Computed values

CuHgTlTe3 in Cm / r²SCAN / formation energy from the elements -0.18 eV atom⁻¹
C4F12O5Sb2 in C2/c, No. 15 / rVV10 / lowest ω_opt(Γ) (< 0 if imaginary) 29.93 cm-1
Fe3VZr2 in R-3m, No. 166, spins up-up-down / WC / density of states within about 0.2 eV of the Fermi energy 1.156 states/eV per atom / largest local spin magnetic moment μ_spin 0.001 Bohr magnetons
CSe2 in Cmce / HSE06+BSE / binding energy of the lowest zero-momentum exciton 2.090 eV
C4Hf2TaV3 in P-3m1, No. 164 / MACE-MPA-0 (machine-learned potential) / lowest ω_opt(Γ) (< 0 if imaginary) -63.16 cm-1
Ru4IrPtNi2Al8 in Fmm2 / DFT-LDA (remark: doubtful: it includes the strain energy of another functional's geometry) / formation energy from the elements -0.77 eV atom⁻¹
AsGaP2Sb2 in I4mm, No. 107 / revTPSS / average volume per atom 21.6 Å³ per atom
CaO6SeTi in P-31c, No. 163 / SevenNet-0 (machine-learned potential) / bulk modulus K 100 GPa
Cs2F6KTi in Fm-3m, No. 225 / rSCAN / near-EF spin polarization 100 % / largest local spin magnetic moment μ_spin 0.907 Bohr magnetons
Bi4S7Sn in Cm, No. 8 / rev-vdW-DF2 / hole effective mass mh* harmonically averaged over directions 0.380 m0
Ti4TaCrSi4 in P3m1 / GAM / calculated bandgap 0.00 eV
AuInSb in I4mm, No. 107 / HSE03 / average volume per atom 23.2 Å³ per atom